## InAlP2 (P-4m2) with Sn on 6.25% of the Al sites (6.8×10²⁰ cm⁻³), ordered alloy, periodic array of neutral dopants, at the undoped r2SCAN lattice, no spin-orbit coupling
LAK on r2SCAN geometries results
remark: not checked against measurements
doping-induced valence band edge shift (aligned at the host cores): -0.022 eV
fraction of spectral weight preserved at the valence band edge: 99 %
tin character of the valence band edge: 0.5 %
valence band edge spin splitting (minority minus majority): 0.016 eV
ΔEC on doping (host-core aligned): -0.032 eV
unfolded spectral weight of the conduction band minimum: 99 %

## ZnO (P63mc) with Bi on 2.78% of the Zn sites (1.2×10²¹ cm⁻³), periodic array of neutral dopants, at the undoped r2SCAN lattice, no spin-orbit coupling
TASK on r2SCAN geometries results
remark: not checked against measurements
doping-induced valence band edge shift (aligned at the host cores): 0.008 eV
fraction of spectral weight preserved at the valence band edge: 90 %
bismuth character of the valence band edge: 0.0 %
ΔEC on doping (host-core aligned): 0.245 eV
unfolded spectral weight of the conduction band minimum: 81 %
Bi contribution to the conduction band minimum: 4.4 %

## AlSb (F-43m) with a substitutional cadmium concentration of 1.1×10²¹ cm⁻³ (6.25% of the aluminum sublattice), periodic array of neutral dopants, at the undoped r2SCAN+rVV10 lattice, no spin-orbit coupling
DFT-r2SCAN results
remark: not checked against measurements
doping-induced valence band edge shift (aligned at the host cores): 0.164 eV
fraction of spectral weight preserved at the valence band edge: 90 %
cadmium character of the valence band edge: 3.5 %
ΔEC on doping (host-core aligned): 0.095 eV
unfolded spectral weight of the conduction band minimum: 97 %
Cd contribution to the conduction band minimum: 2.3 %

## InAs (F-43m) with Sc replacing 1.56% of the In atoms (2.8×10²⁰ cm⁻³), periodic array of neutral dopants, at the undoped r2SCAN+rVV10 lattice, no spin-orbit coupling
DFT-r2SCAN results
remark: not checked against measurements
doping-induced valence band edge shift (aligned at the host cores): -0.033 eV
fraction of spectral weight preserved at the valence band edge: 97 %
scandium character of the valence band edge: 1.3 %
ΔEC on doping (host-core aligned): 0.049 eV
unfolded spectral weight of the conduction band minimum: 97 %
Sc contribution to the conduction band minimum: 0.3 %

## Ia-3 phase of In2O3 with niobium incorporated at 1.56% of its indium sites (4.8×10²⁰ dopants per cm³), periodic array of neutral dopants, site beside 6 O, at the undoped r2SCAN lattice, site symmetry 2, no spin-orbit coupling
TASK on r2SCAN geometries results
remark: not checked against measurements
doping-induced valence band edge shift (aligned at the host cores): -0.037 eV
fraction of spectral weight preserved at the valence band edge: 92 %
niobium character of the valence band edge: 0.0 %
ΔEC on doping (host-core aligned): -0.036 eV
unfolded spectral weight of the conduction band minimum: 99 %
Nb contribution to the conduction band minimum: 0.3 %

## MgZnO2 (Pmc21) with Hf on 3.12% of the Zn sites (6.6×10²⁰ cm⁻³), ordered alloy, periodic array of neutral dopants, at the undoped r2SCAN lattice, no spin-orbit coupling
DFT-r2SCAN results
remark: not checked against measurements
doping-induced valence band edge shift (aligned at the host cores): -0.017 eV
fraction of spectral weight preserved at the valence band edge: 90 %
hafnium character of the valence band edge: 0.0 %

## InP (F-43m) with Sc replacing 3.12% of the In atoms (6.1×10²⁰ cm⁻³), periodic array of neutral dopants, at the undoped r2SCAN+rVV10 lattice, no spin-orbit coupling
DFT-r2SCAN results
remark: not checked against measurements
doping-induced valence band edge shift (aligned at the host cores): -0.069 eV
fraction of spectral weight preserved at the valence band edge: 95 %
scandium character of the valence band edge: 2.6 %
ΔEC on doping (host-core aligned): 0.064 eV
unfolded spectral weight of the conduction band minimum: 96 %
Sc contribution to the conduction band minimum: 0.2 %